DFT results

2L α-In₂Se₃ (tetrahedral sides outward, AbBcA/BaCcB → AbBcA/CbAaC sliding), biaxial strain of -1%, stacking sequence read from the bottom up, capital letters denote anions; rev-vdW-DF2 (remark: not checked against measurements; a layer's own planes slip at some shifts, so it may keep its form only by symmetry; sensitive to the choice of valence shells; a change to the β form may be easier than sliding); barrier to relative in-plane translation of the layers 22.20 meV per unit cell; energy barrier per unit area for interlayer sliding 1.589 meV/Å²